Simulation summary

According to DFT (r2SCAN), Li6Ba2Cd [#123] has a net moment of 0.00 μB/atom.